{"compound": "monoclinic InCdAgS3", "space_group": "Cm", "system": "at T = 300 K", "method": "r2SCAN+rVV10", "median free path of the heat carriers [nm]": 8.5, "v_median of heat-carrying phonons [km/s]": 1.6, "median phonon lifetime (heat-carrying modes) [ps]": 6.0}
{"compound": "Pb4Zr3TiO12", "space_group": "P1", "method": "DFT-r2SCAN", "remark": "signs depend on the cell's orientation", "piezoelectric stress coefficient e11 [C/m²]": 1.25, "piezoelectric stress coefficient e12 [C/m²]": -0.09, "piezoelectric stress coefficient e13 [C/m²]": -0.27, "piezoelectric stress coefficient e14 [C/m²]": 0.83, "piezoelectric stress coefficient e15 [C/m²]": -5.77, "piezoelectric stress coefficient e16 [C/m²]": 5.88}